DFT results

r2SCAN+D3(BJ) gives monoclinic Bi4Se3STe2 in #6 (remark: doubtful) a direction-averaged hole mass mh (harmonic mean) of 0.422 mₑ. HSE06 predicts that monoclinic LiTlSSe in #9 has a heat of formation of -0.7 eV/atom. MACE-MPA-0 (machine-learned potential) gives monoclinic K2AcLuSe4 in #10 a bulk elastic modulus of 33 GPa. r2SCAN gives rhombohedral Mo2Cr3Fe in #166 (at p = 8 GPa) a frequency of the lowest Γ-point optical mode (negative values denote imaginary frequencies) of 136.0 cm-1. PBEsol gives Sr3CaO4 in Cmmm a bulk elastic modulus of 98 GPa. When unstrained NbS2Cl2 (C2/m) is measured, the band gap is 1.89 eV (single crystal, 298 K, indirect, optical absorption). rVV10 gives monoclinic NbS2Cl2 in #12 (in the NbSe2Cl2 lattice) a calculated band-gap energy of 1.3 eV. r2SCAN predicts that Be3Zn2S5 in R3m has an electron band mass of 0.40 mₑ. PBEsol+DMFT gives Cu2SiO4 in I-42d (+0.8% biaxial strain in the (001) plane) a largest screened d-shell local moment in the paramagnetic phase of 0.956 Bohr magnetons and a max. instantaneous d moment of 0.981 Bohr magnetons. PBEsol gives Y2Au2Al in Cmmm (remark: without LO-TO splitting) a top zone-centre optical mode of 292 cm-1. rev-vdW-DF2 predicts that TaNS in R-3m has a heat of formation of -1.2 eV/atom. PBEsol gives tetragonal Nb4N5 in #87 (+0.8% (001) biaxial strain) a DOS near EF (about ±0.2 eV) of 0.221 states/eV per atom, an energy relative to the unstrained structure of 2.778 meV per atom and an average in-plane stress (tensile positive) of 4.831 GPa. When unstrained MnPd (P4/mmm) is measured, the ordered moment is 4.4 μB (for Mn, neutron diffraction). rVV10 gives B2 MnPd in Pm-3m (+1.8% shear strain between [110] and [001]) (remark: not the ground state) a DOS near EF (about ±0.2 eV) of 0.603 states/eV per atom, a spin polarization near the Fermi level of -55.21 %, a maximum atom-resolved spin moment of 3.893 Bohr magnetons, an energy relative to the unstrained structure of 1.263 meV per atom and a τ of 1.421 GPa.